Crystal & Case & Functional & in-plane strain perpendicular to the loading direction [%] \\
\hline
MgCdCl4 & sheet, +4% uniaxial strain in its plane, at right angles to a shortest lattice vector & DFT (PBEsol) & -1.055 \\
MoReS₄ & free-standing 2D crystal, uniaxial strain ε_yy = +0.5%, y in-plane and ⊥ shortest lattice vector & DFT (PBE) & -0.101 \\
S₂Se₂TiZr & free-standing 2D crystal, uniaxially strained by +0.5% along a shortest lattice vector & DFT (PBEsol) & -0.091 \\
MoW3Se6Te2 & sheet, +1% uniaxial strain in its plane, at right angles to a shortest lattice vector & DFT (PBEsol) & -0.170 \\
WZrS4 & sheet, -1% uniaxial strain in its plane, at right angles to a shortest lattice vector & DFT (PBE) & 0.280 \\
S₃SeW₂ & free-standing 2D crystal, uniaxial strain ε_yy = +0.5%, y in-plane and ⊥ shortest lattice vector & DFT (PBEsol) & -0.096 \\
GeSe₂Sn & free-standing 2D crystal, uniaxially strained by -1% along a shortest lattice vector & DFT (PBE) & 0.975 \\
MoS₄W & free-standing 2D crystal, uniaxially strained by +1% along a shortest lattice vector & DFT (PBEsol) & -0.219 \\